| Crystal | Case | Theory | Result |
|---|---|---|---|
| Si(001)-(2×1):H | neutral Bi atom on Si's site, lateral cell size 2.36 nm² | r2SCAN+rVV10 | mean length of the Bi atom's bonds to the host (in the second atomic layer) 2.72 Å; mean length of the Bi atom's bonds to the host (in the third atomic layer (between the dimer rows)) 2.67 Å; mean length of the Bi atom's bonds to the host (in the third atomic layer (under a dimer row)) 2.64 Å; mean length of the Bi atom's bonds to the host (in the fourth atomic layer (between the dimer rows)) 2.67 Å; mean length of the Bi atom's bonds to the host (in the fourth atomic layer (under a dimer row)) 2.62 Å; mean length of the Bi atom's bonds to the host (in the sixth atomic layer) 2.64 Å |
| clean InP(001)-(2×4) with surface heterodimers | neutral Bi atom on P's site, lateral cell area of 2.77 nm² | r2SCAN+rVV10 | mean length of the Bi atom's bonds to the host (in the top atomic layer) 2.92 Å; mean length of the Bi atom's bonds to the host (in the third atomic layer) 2.92 Å; mean length of the Bi atom's bonds to the host (in the fifth atomic layer) 2.83 Å; mean length of the Bi atom's bonds to the host (in the seventh atomic layer) 2.80 Å |